Computed values

With DFT-HSE06, we obtain for BeHfO3 in Pnma a calculated band gap of 6.1 eV.
With DFT-r2SCAN, we obtain for a (102)-oriented surface of TbZr2Ru3 in P4/mmm a surface energy γ of 2.2 J m-2.
Calculations on NaSr5GeSe5 in Cm with DFT-r2SCAN yield a formation energy of -2.0 eV/atom.
With DFT-r2SCAN, we obtain for K6Si2H5S4F in C2 a hole polaron level depth (ε_pol − E_VBM) of 1.80 eV and a self-trapping energy E_ST of a hole of 0.83 eV.